First-principles data

[r2SCAN+rVV10] hydroxylated rutile SnO2(110) with 4.7 terminal OH and 4.7 μ-OH per nm², reaction O-H* + Sn(NEtMe)4 → O-Sn(NEtMe)3* + HNEtMe (first ligand exchange), slab model with a 1.29 nm² lateral cell (remark: other bonds change too; sensitive to the slab's thickness): product-state bond length of the newly formed Sn–O bond = 2.04 Å